First-principles data

According to r²SCAN, ZnRh2Ge (space group Fm-3m) has a modulus of elasticity in shear of 66.5 GPa, an elastic modulus of 180 GPa, a Poisson's ratio σ of 0.36, a ρ of 10.6 g/cc, a bulk modulus of 208 GPa and a universal elastic anisotropy index of 0.01.
According to r²SCAN, PtRh2Mg2Sc5 (space group P4/mbm) has an imaginary dielectric function ε2 (interband only) at 3 eV of 10 and an imaginary dielectric function ε2 (interband only) at 5 eV of 9.6.
At the r2SCAN+rVV10 level, C15H11BrN2O (space group P-1) shows an average QTAIM charge of C of 0.19 e, an average QTAIM charge of H of 0.11 e, an average QTAIM charge of O of -1.25 e, an average QTAIM charge of N of -1.32 e and an average QTAIM charge of Br of -0.08 e.
At the HSE level, Fr2WI6 (space group Fm-3m) shows a theoretical Eg^dir of 1.13 eV.
According to r²SCAN, Sn2GaPd4 (space group P1) has an average Bader volume of Pd of 17.9 Å^3, an average Bader volume of Ga of 12.7 Å^3 and an average Bader volume of Sn of 18.1 Å^3.
According to r²SCAN, Fe2HfB2 (space group I4/mmm) has a Hf magnetic moment of -0.04 μ_B, a Fe magnetic moment of 2.06 μ_B and a B magnetic moment of -0.05 μ_B.
According to r2SCAN shifted to the HSE06 gap, tetragonal spinel LiZnNbO4 (space group P4322) has a long-wavelength index of refraction of 2.04, a high-frequency relative permittivity of 4.15, an index of refraction n for 589 nm light of 2.08, a Δn(λ → ∞) of 0.005, an optical anisotropy Δn (589 nm) of 0.009 and a νd of 31.
At the r2SCAN shifted to the HSE06 gap level, MgTe3O8 (space group C2/c) shows a long-wavelength index of refraction of 2.16, a high-frequency relative permittivity of 4.68, an index of refraction n for 589 nm light of 2.24, a Δn(λ → ∞) of 0.169, an optical anisotropy Δn (589 nm) of 0.197 and a νd of 21.